Calculated properties

Compound	Case	Method	Remark	Result
monolayer MoS2, with one top S in 16 missing	etch step HBr(g) → Br (on 1 Mo) + H (on 2 Mo) (HBr splitting its H-Br bond, starting over Mo and S), 1.40 nm² slab cell	HSE06-D3(BJ)//r2SCAN+rVV10	not checked against measurements	reactant adsorption energy before reaction (negative means binding) -0.41 eV; ΔE_rxn (separated reactants → product) -0.48 eV
α-cristobalite SiO2(101) surface with a single-silanol density of 4.9 nm⁻²	reaction O-SiHCl2* + NH3 → O-SiHCl(NH2)* + HCl (co-reactant's ligand exchange; following O-H* + SiHCl3 → O-SiHCl2* + HCl; the grafted Si is bonded to one O of the surface), in-plane supercell area 1.63 nm²	ωB97M-V//r2SCAN+rVV10	not checked against measurements	reactant adsorption energy (negative if bound) -0.67 eV; overall reaction energy, from separated reactants to separated products 0.19 eV; energy of reaction from isolated reactants to isolated products, at the best site identified 0.05 eV; energy of reaction from isolated reactants to adsorbed products, before any product desorbs -0.24 eV; desorption energy E_des (gaseous product) 0.43 eV